First-principles data

We ran PBEsol on YLuCu₂In₄ (Amm2, #38) and found that its DOS near EF (about ±0.2 eV) is 0.414 states/eV per atom.

When ZrNb₃Se₈ (R-3m, #166) (+2.4% (0001) biaxial strain, out-of-plane dimension fixed) is calculated with r2SCAN+rVV10, the average nearest-neighbor distance is 2.634 Å, the d_min(Se–first shell) is 2.628 Å and the maximum distance from Se to its first-shell neighbors is 2.685 Å.

We ran r2SCAN on La₅Sn₄ (C2/m, #12) and found that its heat of formation is -0.87 eV atom⁻¹.

When TiNb2NiSi4 (Pm) (on the lattice of TiW2NiSi4) is calculated with r2SCAN, the DOS near EF (about ±0.2 eV) is 0.442 states/eV per atom.

When Zr15Ru (Pm-3m) is calculated with PET-OMat-S (machine-learned potential), the heat of formation is -0.02 eV atom⁻¹.

When IrCoGe2Si2 (R-3m) is calculated with r2SCAN, the DOS near EF (about ±0.2 eV) is 0.343 states/eV per atom.

We ran PET-OMat-S (machine-learned potential) on Mn₃B₂ (P4/mbm, #127) (under an applied pressure of 6 GPa) and found that its mean atomic volume is 8.6 Å3/atom.

When TiPt4Cu (F-43m) is calculated with EAM (force field), the longitudinal sound velocity vl (polycrystalline) is 3.528 km/s, the shear sound speed (polycrystalline) is 1.395 km/s and the elastic Debye temperature θD is 188.7 K.

When Ca2N2S (C2/c) is calculated with vdW-DF2, the computed band gap is 0.00 eV.

We ran PET-MAD-S 1.6 (machine-learned potential) on B6NP5 (Pmm2) (remark: without LO-TO splitting) and found that its highest-frequency Γ mode without LO–TO splitting is 926 cm^-1.

When Co2AgPd (P21/m) (on the lattice of Co2NiPd) is calculated with r2SCAN, the magnetic moment is 0.98 μB/atom.

We ran PBEsol on YAu4Ag2 (I4/mmm) and found that its mean atomic volume is 18.7 Å3/atom.